First-principles data

r²SCAN gives a (010) slab of Na2ZnSiO4 (sodium zinc orthosilicate) (space group Pc) (on: cation) an adsorption energy of H2O on a metal or metalloid ion of -0.99 eV, an adsorption energy of NH3 on a metal or metalloid ion of -0.89 eV and an adsorption energy of H2O on a metal or metalloid ion less that of NH3 of -0.09 eV.